Simulation summary

r2SCAN-D4//PBE0-D3(BJ) gives the gas-phase reaction Nb(NtBu)(NEt2)3 + H2 → Nb(NtBu)H(NEt2)2 + HNEt2 (remark: not checked against measurements) an enthalpy of activation at 298 K (one step, relative to separated reactants) of 100.8 kJ/mol.

CCSD(T)//PBE0-D3(BJ) predicts that the gas-phase reaction GaMe2(OEt) → GaMe2(OH) + C2H4 (remark: not checked against measurements) has a single-step barrier height in enthalpy at 298 K of 264.5 kJ/mol.

PW6B95-D3(BJ)//ωB97X-D3(BJ) gives the gas-phase ligand exchange SiCl4 + Al(C2H5)3 → SiCl3CH2CH3 + Al(C2H5)2Cl (remark: not checked against measurements) a ΔH‡ (298 K, singlet path, vs. separated reactants) of 60.2 kJ/mol.

ωB97M(2)//PBE0-D3(BJ) predicts that the gas-phase reaction GaCl2(NiPr2) → GaCl2(NHiPr) + propene (remark: not checked against measurements) has a single-step barrier height in enthalpy at 298 K of 296.5 kJ/mol.

PBE0-D3(BJ) gives the gas-phase reaction Ta(NtBu)Et3 → Ta(NtBu)HEt2 + C2H4 (remark: not checked against measurements; the saddle lies below the separated products) a single-step barrier height in enthalpy at 298 K of 124.7 kJ/mol and an entropy change from reactants to transition state at 298 K and 1 bar, one step of -23 J/(mol K).

PBE0-D3(BJ) gives the gas-phase reaction Si(NEtMe)4 + HF → SiF(NEtMe)3 + HNEtMe (remark: not checked against measurements; the barrier from the reactants' complex may be much higher) an enthalpy of activation at 298 K (one step, relative to separated reactants) of 37.3 kJ/mol and a single-step activation entropy from isolated reactants at T = 298 K, p = 1 bar of -165 J/(mol K).

PBE0-D3(BJ)//ωB97X-D3(BJ) gives the gas-phase silylation reaction Ni(CH2CHCH2)2 + Si2H6 → Ni(CH2CHCH2)(SiH3) + SiH3CH2CHCH2 (remark: not checked against measurements; the saddle lies below the separated products) a ΔH‡ (298 K, singlet path, vs. separated reactants) of 12.8 kJ/mol.

PBE0-D3(BJ) gives the gas-phase reaction InCl2(OMe) → InHCl2 + HCHO (remark: not checked against measurements) a single-step barrier height in enthalpy at 298 K of 134.0 kJ/mol and an entropy change from reactants to transition state at 298 K and 1 bar, one step of -17 J/(mol K).